Computed values

compound, symmetry, case, functional, remark, result
monoclinic GaAlInB2N5, "Cm, monoclinic", -, r2SCAN, -, average high-frequency dielectric constant 5.490; mean long-wavelength refractive index 2.343
orthorhombic InBiO4, "Cmmm, orthorhombic", "(001) biaxial strain, ε = +1.5%", HISS, -, V/N 13 Å³ per atom
orthorhombic W2IrPt, "Pmm2, orthorhombic", -, PET-OMat-S (machine-learned potential), -, V/N 15 Å³ per atom
Be5Pt, F-43m, +1.12% shear strain between [001] and [110], r2SCAN, without LO-TO splitting, highest phonon wavenumber at q = 0 (without LO–TO splitting) 896 cm^-1